DFT results

With r2SCAN, we obtain for HfO2 in the antipolar Pbca structure, dual-substituted on the cation sublattice with 6.25% Al and 6.25% Nb (film constrained in plane to the (001) net of the polar phase, biaxially strained by +2%, own lowest-energy orientation, alloy modeled by one Hf28Al2Nb2O64 SQS) (remark: not checked against measurements) a theoretical bandgap (counting any defect levels) of 3.41 eV.
With r2SCAN, we obtain for an O atom (bonded to 1 In, 1 Ga and 1 Zn; 3.04 Å from the defect) at an O vacancy (charge +2; the missing O was bonded to 2 In and 1 Ga; nearest metals In at 2.3 Å, Ga at 2.6 Å, In at 2.8 Å, Zn at 3.0 Å and In at 3.8 Å) in amorphous In-Ga-Zn oxide (In:Ga:Zn = 4:1:1) (remark: such values missed their lab check; a learned potential made the glass) a ¹⁷O quadrupole coupling constant (C_Q) of 5.32 MHz and a quadrupole asymmetry parameter η of 0.74.
With r²SCAN on r²SCAN+rVV10 geometries, we obtain for a surface O atom (bonded to 2 Zn, and to Si of the adsorbate; 0.5 Å above the adsorbate-free surface's top heavy atom) beside the adsorbed product of the step SiH3* → SiH2* + H* (earlier: SiH3(NiPr2) dissociates at its bond to NiPr2) on bare wurtzite ZnO(10-10) (coverage 0.75 per nm²) (remark: the product may have lower forms) a ground-state partial charge on O from Bader analysis of -1.48 e and a Q_Bader of O (final state, incl. core-hole charge) of -0.90 e.
With r²SCAN with HSE06 band edges, we obtain for Pb-site Co in orthorhombic lead zirconate (4g Wyckoff position, first coordination shell of 4 oxygen atoms at an average distance of 2.50 Å) (remark: less sure for a partly filled d or f shell; the carriers may be the host's own; a charge may not be stable; the host's gap is unsure; this method missed its lab check) an ε(4+/3+) − E_v of 0.37 eV and an E_c − ε(4+/3+) of 3.49 eV.
With HISS, we obtain for Si-site Mg paired with the C self-interstitial in 4H-silicon carbide (cubic-like Si lattice site (k), N↑ − N↓ = 0 at charge +2 and 1 at charge +1 (moments in μB), local-minimum but not lowest-energy structure at charge +2) (remark: it has rearranged away from the named sites; the same atoms are lower as another defect) an offset ΔQ of the potential energy curve minima for charge states +2 and +1 of 1.06 amu^½ Å and a maximum displacement of any atom between the q = +2 and q = +1 geometries of 0.12 angstrom.
With HSE06 on r²SCAN geometries, we obtain for an H atom (neighbours In at 1.96 Å (which has 5 O), In at 1.96 Å (5 O); nearest O at 2.57 and 2.61 Å) at interstitial H (charge -1; as H on metal; nearest metals In at 2.0 Å, In at 2.0 Å, Zn at 2.6 Å, Zn at 3.0 Å and Ga at 3.2 Å) in a-InGaZnO (In:Ga:Zn = 5:1:3) (remark: such values missed their lab check, which had only other elements; a learned potential made the glass; usually not the lowest form at this charge) a nuclear quadrupole coupling constant C_Q of ²H of 0.050 MHz and a quadrupole asymmetry parameter η of 0.27.
With r2SCAN, we obtain for BAs (F-43m) (in compression along [111], other stresses relaxed) an energy increase ΔE over the unstrained state at 12% compressive strain of 250.5 meV per atom, an energy increase ΔE over the unstrained state at 14% compressive strain of 348.7 meV per atom, an energy increase ΔE over the unstrained state at 16% compressive strain of 464.7 meV per atom, an energy increase ΔE over the unstrained state at 18% compressive strain of 598.4 meV per atom, an energy increase ΔE over the unstrained state at 20% compressive strain of 749.5 meV per atom and an energy increase ΔE over the unstrained state at 22% compressive strain of 916.9 meV per atom.
Calculations on Co(CO)2 on the Al/Co-terminated (110) surface of CoAl at an initial Al(CH3) coverage of 6.6 nm⁻² (supercell area of 0.91 nm²) with RPBE//rev-vdW-DF2 (remark: the same calculation in rev-vdW-DF2 missed its lab check on clean surfaces; the layer rearranges into a higher form than its reference, and a lower one may exist; an adsorbed state may be short-lived; a ligand is bound by another atom than usual) yield a ΔE_ads relative to the clean surface (positive = weaker adsorption) of 0.97 eV.
Calculations on a layer of F adatoms on Cu(100) (fluorine coverage 5.1 nm⁻²) with rev-vdW-DF2 (remark: this method missed its lab check on pure metals) yield a mean E_ads per F from HF(g) with release of ½ H2(g), negative for exothermic adsorption of -0.35 eV.
Calculations on a single F adatom on bare NiAl(110) with rev-vdW-DF2 (remark: the same calculation in r2SCAN+rVV10 missed its lab check on barriers) yield an adatom migration barrier for hopping in the most favourable direction of 0.092 eV and a second-lowest directional hopping barrier for surface diffusion of 1.001 eV.
Calculations on an ordered monolayer of the carboxylic acid C5H10O2 (R-COOH → RCOO* + H*, R = butyl, H* on a surface anion) on bare TiO2(110) in the rutile structure (grafting density 3.49 molecules/nm², 2 per simulation cell) with optB88-vdW on rev-vdW-DF2 geometries (remark: not checked against measurements; sensitive to the slab's thickness; protons moved, so the layer isn't quite the equation's product) yield a ΔE_rxn per molecule (vs uncoated surface + gas, negative if favourable) of -2.15 eV.
Calculations on W on Hf's site next to a vacancy of O in HfZrO4 (Pc) (polar orthorhombic phase, Hf and Zr in alternate (001) planes, charge -1, spin 1/2, on the O site with 1 Hf and 2 Zr at a mean 2.11 Å, about C1 symmetry, nucleus: O with 2 Zr at 2.10 to 2.17 Å, 1 Hf at 2.18 Å and 1 W at 2.28 Å, 2.28 Å from the atom with the most spin) with PBEsol on HSE06 geometries (remark: this charge is never the stable one; the ground state is unsure) yield an isotropic hyperfine parameter a for ¹⁷O of -2.85 MHz, a ¹⁷O dipolar hyperfine coupling T (A∥ = a_iso + 2T) of -3.17 MHz, an eQV_zz/h at the ¹⁷O nucleus of -2.39 MHz and a spin density integrated over the atom's Voronoi cell of 0.030 electrons.
With RPBE//r²SCAN+rVV10, we obtain for the reaction Zn(acnac)* + F* → Zn vacancy + ZnF(acnac)(g) (acnac = 4-iminopent-2-en-2-olate) at a top Zn atom (originally bonded to 5 F) on ZnF2(110) (1.65 nm² cell) (remark: not checked against measurements) a desorption energy of the volatile etch product of 1.12 eV.
Calculations on an O atom (bonded to 2 In and 1 Ga at 1.95 to 2.23 Å) in non-crystalline In-Ga oxide of metal composition In:Ga = 1:2 (defect-free, melt-quenched sample 5) with HSE06 on r²SCAN geometries (remark: such values missed their lab check; a learned potential made the glass) yield a ¹⁷O quadrupole coupling constant (C_Q) of 3.95 MHz.
With rev-vdW-DF2, we obtain for CoCp(CO)2 adsorbed on Si-terminated CoSi2(111) precovered with 6.1 I per nm² (supercell area of 1.49 nm²) (remark: this method missed its lab check on clean surfaces; the search may have missed a lower arrangement of the layer; it binds differently on the clean surface) a ΔE_ads relative to the clean surface (positive = weaker adsorption) of 0.80 eV.
With PBEsol, we obtain for the band of the rock of CH3 bonded to C (mixed with the wag of CH2 bonded to C and Ir; the 2nd highest in wavenumber of 3 such; 2 modes per cell) at the reacting site after the step ZnEt* → Zn* + Et* (earlier: ZnEt2 dissociates at its bond to Et) on clean Ir(111) surface (1.0 nm² surface cell) (remark: such values missed their lab check in r2SCAN+rVV10; the product may have lower forms) an ω_harm (intensity-weighted mean) of 905 cm-1.